DFT results

With r2SCAN, we obtain for a Zn interstitial (Znᵢ) in aluminum nitride (neutral charge state) a distance from Zn to each of its 2nd to 3rd closest Al neighbors of 2.33 Å, a Zn–Al stretching force constant for the 2nd to 3rd nearest Al atoms of 8.1 eV/Å², a Zn–Al distance (4th to 5th nearest Al atoms) of 2.45 Å and a bond-stretching force constant k between Zn and its 4th through 5th closest Al atoms of 4.8 eV/Å².